Simulation summary

Calculations on Y2CF2 (P-3m1, #164) with optB88-vdW yield a volume per atom of 15 Å³/atom.